First-principles data

| formula | space group | theory | λep (r2SCAN, with any SOC correction) |
|---|---|---|---|
| SrNiIn4 | Cmcm | linear response in r2SCAN | 0.35 |